DFT results

GW (G0W0@PBEsol) run on Sr2HfGeO6 (space group #225), pressure: 5 GPa finished: calculated smallest direct gap = 6.715 eV